Calculated properties

Crystal  Space group  System  Method  Bulk modulus K [GPa]
Li2IrGa  F-43m  -  PET-OMAD-S (machine-learned potential)  102
HfTa3Al2C2  P3m1  -  GGA-PBEsol  191
ScAlN2  R-3m  +3.38% shear strain between [0001] and [11-20]  GGA-PBEsol  232
HfZrBSi  P4/mmm  -  r²SCAN  137
Ti2NbCN2  I4mm  -  GGA-PBEsol  297
ordered Ba0.5Sr0.5F2  P4/mmm  -  PET-OMAD-S (machine-learned potential)  64
antifluorite sodium selenide  -  -  GGA-PBEsol  25
Sc4SN3  Pm-3m  -  GGA-PBEsol  175
Au3Pb  Pm-3m  -  GGA-PBEsol  112
Ca3PbS4  Pm-3m  -  PET-OMAD-S (machine-learned potential)  59
TiFe  Pm-3m  on the lattice of TiRe  GGA-PBEsol  96
Mg3PbS4  Pm-3m  -  MACE-MPA-0 (machine-learned potential)  58